At the r2SCAN level, a phosphorus interstitial (P<sub>i</sub>) in Ga1 P1 (in its lowest form at each charge) (remark: not checked against measurements) shows a lowest principal value of the elastic dipole (positive if it expands the crystal) (charge +1, Fermi level at the valence band top) of 7.1 eV, a middle principal value of the elastic dipole (positive if it expands the crystal) (charge +1, Fermi level at the valence band top) of 10.6 eV and a highest principal value of the elastic dipole (positive if it expands the crystal) (charge +1, Fermi level at the valence band top) of 21.7 eV.

At the DD-r²SCAN level, a ruthenium-on-zirconium substitution (Ru<sub>Zr</sub>) in monoclinic ZrO<sub>2</sub> [P2<sub>1</sub>/c] (in its lowest form at each charge) (remark: the supercell may bias an open shell's anisotropy; not checked against measurements) shows a lowest principal value of the elastic dipole (positive if it expands the crystal) (charge -1, Fermi level at the valence band top) of -6.7 eV, a middle principal value of the elastic dipole (positive if it expands the crystal) (charge -1, Fermi level at the valence band top) of -0.3 eV and a highest principal value of the elastic dipole (positive if it expands the crystal) (charge -1, Fermi level at the valence band top) of 3.6 eV.